* ScHf3Ti2 in P-62m, hexagonal: DFT-HSE06 mean density of states in a window of roughly ±0.2 eV centred on E_F 0.504 states/eV per atom
* Ge2ZrTiO8 in Cmm2, on the lattice of Hf2ZrTiO8: DFT-HSE06 avg. NN distance r_NN 1.924 angstrom, average Ge-site bond length (6 nearest neighbors) 1.994 angstrom